{"compound": "Mg₃CdSSeTe₂", "space_group": "Pmm2", "method": "DFT (PBEsol)", "mean nearest-neighbour (NN) distance of magnesium for a coordination number of 4 [Å]": 2.656}
{"compound": "Mg₃Cd₅Zn₂S₆Se₄", "space_group": "P1", "method": "r2SCAN meta-GGA", "mean nearest-neighbour (NN) distance of magnesium for a coordination number of 4 [Å]": 2.493}